amorphous In-Ga-Zn oxide (In:Ga:Zn = 1:4:1), Zn atom (bonded to 4 O at 1.87 to 2.26 Å), defect-free, quenched sample 4 by LAK on r²SCAN geometries (remark: such values missed their lab check; a learned potential made the glass) → ⁶⁷Zn NQCC (C_Q) -37.7 MHz
Sb monomer at an A step (square microfacet) on Ni(111) by transition-state theory on r²SCAN+rVV10 with RPBE's prefactor (remark: this method missed its lab check on barriers) → terrace diffusion hop rate per path at 25 °C 6.9e+09 s⁻¹, terrace diffusion hop rate per path at 100 °C 2.1e+10 s⁻¹, terrace diffusion hop rate per path at 250 °C 7.2e+10 s⁻¹
theta-Al$_2$O$_3$ [C2/m, #12], oxygen divacancy (Vac$_\text{O}$–Vac$_\text{O}$), charge -1, spin 1/2, on the O site with 3 Al at a mean 1.83 Å and the O site with 3 Al at a mean 1.79 Å, about C1 symmetry, nucleus: O with 4 Al at 1.79 to 2.07 Å, 2.07 Å from the atom with the most spin by r²SCAN on HSE06 geometries (remark: in a test radical the isotropic part was over 25% off the all-electron value) → Fermi contact hyperfine coupling a$_{iso}$ of ¹⁷O -35.9 MHz, ¹⁷O anisotropic HFCC A$_{aniso}$ (A∥ = A$_{iso}$ + 2A_aniso) -4.59 MHz
In-Zn-O in the amorphous phase (In:Zn at. ratio 1:3), O atom (neighbours Zn at 1.86 Å (which has 3 O), Zn at 1.95 Å (4 O), Zn at 2.02 Å (4 O), Zn at 2.12 Å (5 O); 2.69 Å from the defect) at an O vacancy (charge +2; the missing O was bonded to 1 In and 3 Zn; nearest metals Zn at 2.2 Å, Zn at 2.4 Å, Zn at 2.4 Å, In at 2.6 Å and Zn at 3.1 Å), broadening = 1 eV, energy calibrated to expt. ZnO peak by LAK with a full core hole on r²SCAN geometries (remark: such values missed their lab check; a learned potential made the glass) → energy of the 5th of 5 peaks in the oxygen K-edge X-ray absorption spectrum 546.2 eV
tetragonal TiSrO$_3$, chromium substituting for titanium (Cr$_\text{Ti}$), charge +1, spin 1/2, about C1 symmetry, nucleus: Sr with 12 O at 2.65 to 2.95 Å, 3.31 Å from the atom with the most spin by PBEsol on HSE06 geometries (remark: some of the distortion may be the host's own; the isotropic part lacks core polarization) → isotropic ⁸⁷Sr hyperfine coupling constant -0.60 MHz, axial part (A∥ − A$_{iso}$)/2 of the ⁸⁷Sr hyperfine interaction -0.16 MHz
cubic diamond (C), beryllium–vacancy pair (Vac$_\text{C}$–Be$_\text{C}$), overall spin moment 2 μB when the defect charge is -2, 1 μB when it is -3 by DD-r²SCAN (remark: an unsure charge correction; such barriers missed their lab check, and real ones can be far lower) → Marcus electron-capture barrier, q = -2 0.16 eV
W on Ru(0001)-supported pseudomorphic bilayer Ir (one adatom) by r²SCAN+rVV10 (remark: this method missed its lab check on metal adatoms; the program warned about an electronic state; the added element's arrangement is assumed) → adsorption energy relative to the free atom (negative = bound) -7.163 eV
polar Pca2₁ phase of Hf$_{0.5}$Zr$_{0.5}$O$_2$ with 6.25 cat.% Ba and compensating vacancies on 3.12% of O sites, (111) film, -2% biaxial strain, Hf$_{15}$Zr$_{15}$Ba$_2$O$_{62}$ SQS cell, homogeneous polarization switching via Pbcm with O crossing the cation planes by HSE06 on r²SCAN+rVV10 geometries → calculated bandgap (at the transition state) 5.15 eV
product complex of the gas-phase abstraction Ru(EtCp)2 + F → Ru(cyclo[C(CHCH3)CHCHCHCH])(EtCp) + HF, multiplicity: doublet by ωB97X-D3(BJ) → entropy relative to the separated reactants at 298 K and 1 bar -94.0 J/(mol K), net Hirshfeld charge on the first reactant moiety 0.24 e, integrated spin density on the atoms of reactant 1 1.00
Si vacancy near the interface of a pseudomorphic Ge layer grown on Si(001), 2.1 Å into the Si from interface 1, at a site bonded to 4 Si, Fermi level at the VBM of Ge, against Si by r2SCAN meta-GGA (remark: one site in one model; the defect moves or rebonds away from this site; not checked against measurements) → formation energy for a defect charge of -1 2.84 eV
short-circuited TiB$_2$(0001)/Hf$_{0.5}$Zr$_{0.5}$O$_2$(001)/TiB$_2$(0001) capacitor with a polar Pca2_1 film and B-terminated electrodes, 8 cation layers, ordered cation arrangement, AlB$_2$-type TiB$_2$ pseudomorphic to the film, single ferroelectric domain, abrupt junctions, P relative to centrosymmetric cubic fluorite by TASK on r²SCAN+rVV10 geometries (remark: not checked against measurements) → through-thickness electric field in the film (positive along P, negative against it) 6.3 MV/cm
non-crystalline Ta$_3$N$_5$, reaction Ta-N + H2 → Ta-H + H-N of one molecule with one Ta-N bond, at a 2.15 Å Ta–N bond taken as representative, attacked Ta coordinated to 6 N, leaving N to 4 Ta at angles of 77°, 103° and 163° to the bond, FS by r²SCAN+rVV10 (remark: a learned potential made the glass; the attacked bond doesn't fully break) → QTAIM charge of the attacked Ta center 2.50 e, net atomic charge of the leaving N from Bader analysis -1.55 e, Bader effective charge of the attacking H atom from the molecule -0.41 e, Bader charge of the transferred hydrogen 0.39 e
polar Pca2₁ phase of HfO$_2$ with 12.5 cat.% Sc and compensating vacancies on 3.12% of O sites, (001) film, 0% biaxial strain, one Hf$_{28}$Sc$_4$O$_{62}$ SQS by r²SCAN+rVV10 → Q$_{Bader}$(Sc), mean 2.12 e, Q$_{Bader}$(Hf), mean 2.72 e, Q$_{Bader}$(O), mean -1.37 e
reaction Co(iPr-amd)* → Co(CH3CH(CH3)NC(CH2)NCH(CH3)CH3)* + H* on Co/Si-terminated CoSi2(110), iPr-amd: N,N'-diisopropylacetamidinate by harmonic transition-state theory on optB88-vdW//rev-vdW-DF2 (remark: the same calculation in rev-vdW-DF2 missed its lab check on barriers; a much lower path may exist) → log10 of the forward rate constant in s⁻¹ at 200 °C -5.1, log10 of the forward rate constant in s⁻¹ at 300 °C -2.1, log10 of the forward rate constant in s⁻¹ at 400 °C 0.0, log10 of the reverse rate constant in s⁻¹ at 300 °C, per site at unit coverages 2.4
(OH + H)/AlN(10$\bar{1}$0) at full coverage (one OH atop each surface Al, one H atop each surface N), band of the Al-O stretch of OH bonded to Al (mixed with the bend of OH bonded to Al; motion of the slab's own bonds; 4 modes per cell) at the reacting site before the step O-H* + MoO2Cl2 → O-MoO2Cl* + HCl, 0.9 nm² surface cell by rev-vdW-DF2 (remark: not checked against measurements) → surface-normal component of the infrared intensity per cell 210 km/mol
wurtzite ZnO [P6$_3$mc, #186], nitrogen–gallium defect pair (N$_\text{O}$–Ga$_\text{Zn}$), charge +1, spin 1/2, about Cs symmetry, nucleus: O with 4 Zn at 1.97 to 1.99 Å, 3.13 Å from the atom with the most spin, mean of 2 alike by r²SCAN on HSE06 geometries → e²qQ/h for ¹⁷O -0.60 MHz, local spin population from Voronoi analysis 0.046 electrons